{"compound": "Au (111) on top of quartz-structured GeO₂ (0001)", "method": "r2SCAN+rVV10", "remark": "this method failed a lab check: a work of adhesion's change between two substrates", "work of separation [J/m²]": 0.42, "work of adhesion (at most twice the metal's surface energy) [J/m²]": 0.42, "contact angle [degrees]": 131}
{"compound": "P21 Te2O5(10-1) on P63/mmc MoTe2(0001)", "method": "r2SCAN+rVV10 with HSE06 band edges", "valence offset (film less substrate) [eV]": -2.88, "conduction offset (film less substrate) [eV]": -0.75}
{"compound": "HfMo₂/diamond (110) metal-semiconductor junction", "method": "DFT (r2SCAN)", "interface energy [J/m²]": 3.71}
{"compound": "tetragonal Cu₂S (100) covered by orthorhombic PtSi (101)", "method": "r2SCAN+rVV10", "shortest distance across [Å]": 2.26, "interface dipole [eV]": -0.11}
{"compound": "NbPt2 on diamond(111)", "method": "DFT (r2SCAN)", "interface energy [J/m²]": 3.22}
{"compound": "hexagonal AgCoO₂ (0001)/tetragonal Cu₂CdSnS₄ (103) junction", "method": "r2SCAN+rVV10 with HSE06 band edges", "valence offset (film less substrate) [eV]": -0.69, "conduction offset (film less substrate) [eV]": 1.04}
{"compound": "GdB₆/GaN (101̄0) metal-semiconductor junction", "method": "DFT (r2SCAN)", "interface energy [J/m²]": 1.52}
{"compound": "La_Ni at the NiSi(001)/Si(001) interface", "system": "1.12×10¹⁴ cm⁻²", "method": "hybrid DFT (HSE06)", "remark": "another sort of site lies lower; the contact is strongly strained; an idealized interface; the same calculation in r2SCAN failed its lab check", "energy relative to the main interface site (as an interstitial, in the interface) [eV]": -0.29, "energy relative to the main interface site (in place of Ni, in the interface) [eV]": 0.00, "energy relative to the main interface site (in place of Ni, in the interior of NiSi) [eV]": 4.37}
{"compound": "P-4m2 InGaP2(100) [zincblende (110)] on Pca21 HfO2(110)", "method": "r2SCAN+rVV10 with HSE06 band edges", "valence offset (film less substrate) [eV]": 3.25, "conduction offset (film less substrate) [eV]": -1.01}
{"compound": "monoclinic Mg₃P₂O₈ (011) covered by HfO₂ (011) (Pbca)", "method": "r2SCAN+rVV10", "work of separation [J/m²]": 1.63, "shortest distance across [Å]": 1.90, "interface dipole [eV]": -1.06}
{"compound": "cubic NiAl (110) covered by ferroelectric orthorhombic HfO₂ (110)", "method": "r2SCAN+rVV10", "remark": "this method missed its lab check", "static permittivity of the film along the normal": 20.8}
{"compound": "monoclinic AlGa₃N₄ (010) [wurtzite (11-20)] covered by B1 HoAs (100)", "method": "r2SCAN+rVV10", "remark": "this method failed a lab check: work of separation", "work of separation [J/m²]": 0.88}
{"compound": "VAu₂/CdS (101̄0) metal-semiconductor junction", "method": "DFT (r2SCAN)", "interface energy [J/m²]": 0.87}
{"compound": "WSi₂/Si (111) metal-semiconductor junction, with Be segregated at the interface", "method": "r2SCAN with HSE06 band edges", "remark": "this method failed its lab check", "electron barrier [eV]": 0.76, "hole barrier [eV]": 0.36}
{"compound": "hexagonal CdS (101̄0) covered by tetragonal ThOS (001)", "method": "r2SCAN+rVV10", "work of separation [J/m²]": 0.60, "shortest distance across [Å]": 2.67, "interface dipole [eV]": -0.09}
{"compound": "Ag (111) on top of PbF₂ (111)", "method": "r2SCAN+rVV10", "spacing [Å]": 2.46}
{"compound": "Rh (111) on top of V₂O₅ (001)", "method": "r2SCAN+rVV10", "remark": "this method failed a lab check: a work of adhesion's change between two substrates", "work of separation [J/m²]": 0.93, "work of adhesion (at most twice the metal's surface energy) [J/m²]": 0.93, "contact angle [degrees]": 131}
{"compound": "largely disordered Sc₃Ti–a-Al₂O₃ interface, with 2 interfacial O atoms per nm²", "method": "r2SCAN with HSE06 band edges", "remark": "a learned potential made the glass; doubtful", "hole barrier [eV]": 5.162}
{"compound": "a-Sc₀.₉La₀.₁O₀.₉₁N₀.₃₉–GaN interface", "method": "dielectric-dependent PBE0", "remark": "a learned potential made the glass", "theoretical insulator gap [eV]": 3.861}
{"compound": "Al(Ru) alloy at 750 K", "method": "DFT (r2SCAN)", "free energy of segregation to grain boundaries [eV]": -0.524, "segregation energy at the deepest site [eV]": -0.571, "volume added per dissolved atom [Å³]": -7.594}
{"compound": "TiNi₂Ga/N-terminated diamond (001) metal-semiconductor junction", "method": "r2SCAN with HSE06 band edges", "remark": "this method failed its lab check", "electron barrier [eV]": 3.77, "hole barrier [eV]": 1.52}
{"compound": "Rh (111) on top of VN (110)", "method": "r2SCAN+rVV10", "work of separation [J/m²]": 4.00, "work of adhesion (at most twice the metal's surface energy) [J/m²]": 4.00, "contact angle [degrees]": 60, "spacing [Å]": 1.95}
{"compound": "Yb₃Si₅/4H-SiC (0001) metal-semiconductor junction", "method": "r2SCAN with HSE06 band edges", "remark": "this method failed its lab check", "electron barrier [eV]": 1.27, "hole barrier [eV]": 1.87}
{"compound": "tetragonal CdSnAs₂ (110)/cubic InAs (110) junction", "method": "r2SCAN+rVV10 with HSE06 band edges", "remark": "not checked against measurements", "valence offset (film less substrate) [eV]": 0.06, "conduction offset (film less substrate) [eV]": -0.04}
{"compound": "columbite-type CaNb₂O₆ (100) covered by orthorhombic Ag₃Sn (100)", "method": "r2SCAN+rVV10", "remark": "this method failed a lab check: work of separation", "work of separation [J/m²]": 0.59}
{"compound": "GdFeO3-type SrRuO₃ (010) covered by tetragonal LaOF (001)", "method": "r2SCAN+rVV10", "remark": "an idealized interface; this method failed its lab check", "inverse interface capacitance with frozen ions [m²/F]": 0.2, "added equivalent oxide thickness with frozen ions [Å]": 0.1}
{"compound": "TiO₂ (110) (P4₂/mnm)/cubic CdSe (110) junction", "method": "r2SCAN+rVV10 with HSE06 band edges", "valence offset (film less substrate) [eV]": -2.34, "conduction offset (film less substrate) [eV]": -0.35}
{"compound": "a-B₀.₉Si₀.₁O₀.₃₄N₀.₈–4H-SiC interface", "method": "dielectric-dependent PBE0", "remark": "a learned potential made the glass", "theoretical insulator gap [eV]": 6.214}
{"compound": "KNbO₃–PbHfO₃ heterointerface on KTaO₃(001)", "method": "a dielectric-dependent hybrid + spin-orbit coupling", "hole barrier from the first layer into the second [eV]": -0.701, "theoretical first layer's gap [eV]": 2.902, "theoretical second layer's gap [eV]": 3.048}
{"compound": "ScCu/6H-SiC (0001̄) metal-semiconductor junction", "method": "r2SCAN with HSE06 band edges", "remark": "this method failed its lab check", "electron barrier [eV]": 0.83, "hole barrier [eV]": 2.08}
{"compound": "hexagonal Ti₃Se₄ (112̄0)/hexagonal InN (101̄0) Schottky contact", "method": "r2SCAN+rVV10 with HSE06 band edges", "remark": "this method failed a lab check: a barrier's change between two metals on one substrate", "electron barrier [eV]": -0.84, "hole barrier [eV]": 1.53}
{"compound": "cubic KMgF₃ (100) covered by tetragonal Ca₄As₂O (001)", "method": "r2SCAN+rVV10", "work of separation [J/m²]": 0.59, "shortest distance across [Å]": 2.32, "interface dipole [eV]": 0.72}